Calculated properties

Cu2GaPt (space group P4/mmm); r2SCAN; DOS(EF) (with SOC) 0.42 per eV per atom
Al4AuPt (space group P4/mmm); r2SCAN; DOS(EF) (with SOC) 0.35 per eV per atom
CoIr8 (space group I4/mmm); r2SCAN; DOS(EF) (with SOC) 0.92 per eV per atom; cohesive energy with SOC 6.18 eV/atom
Bi4Sb3Te (space group Pm); r2SCAN+rVV10; DOS(EF) (with SOC) 0.45 per eV per atom
FeS4Yb2 thiospinel; r2SCAN; DOS(EF) (with SOC) 1.45 per eV per atom
InNi12Sb3 (space group P4/mmm); r2SCAN; DOS(EF) (with SOC) 0.53 per eV per atom
BiSi2Te3Y6 (space group C2/m); r2SCAN+rVV10; DOS(EF) (with SOC) 0.21 per eV per atom
Au3Mg4Pt2 (space group C2/m); r2SCAN; DOS(EF) (with SOC) 0.24 per eV per atom
IrPd2Se6 (space group C2/m); r2SCAN+rVV10; DOS(EF) (with SOC) 0.24 per eV per atom
Ge2Pt3Sc2 (space group Pbam); r2SCAN; DOS(EF) (with SOC) 0.22 per eV per atom
CaIrRuSi2 (space group I-4m2); r2SCAN; DOS(EF) (with SOC) 0.50 per eV per atom; cohesive energy with SOC 5.69 eV/atom
NpS3Th (space group Pnma); r2SCAN; DOS(EF) (with SOC) 0.10 per eV per atom
NiRh3Sb4Sr2 (space group P-4m2); r2SCAN; DOS(EF) (with SOC) 0.55 per eV per atom
CsPbTl2 (space group P2_1/m); r2SCAN; DOS(EF) (with SOC) 0.43 per eV per atom
InNb5Ta4 (space group P4/mmm); r2SCAN; DOS(EF) (with SOC) 0.99 per eV per atom
CuHf2Zn6 (space group P-3m1); r2SCAN; DOS(EF) (with SOC) 0.57 per eV per atom; cohesive energy with SOC 2.93 eV/atom
Ag2CaMgSb2 (space group Pm); r2SCAN; DOS(EF) (with SOC) 0.04 per eV per atom
Ni12Sn3V (space group P4/mmm); r2SCAN; DOS(EF) (with SOC) 0.28 per eV per atom
Bi2CoZr4 (space group I4/mcm); r2SCAN; DOS(EF) (with SOC) 0.48 per eV per atom
AuGa3Mg2 (space group Pmm2); r2SCAN; DOS(EF) (with SOC) 0.27 per eV per atom
AuGa2IrSr (space group P4/nmm); r2SCAN; DOS(EF) (with SOC) 0.47 per eV per atom
Co3Sb4Sc4 (space group Pm); r2SCAN; DOS(EF) (with SOC) 0.31 per eV per atom
Ta2RhAl3 (space group P63/mmc); r2SCAN; DOS(EF) (with SOC) 0.55 per eV per atom; cohesive energy with SOC 5.80 eV/atom
Cl3La6OsPt2 (space group C2/m); r2SCAN+rVV10; DOS(EF) (with SOC) 0.66 per eV per atom; cohesive energy with SOC 5.49 eV/atom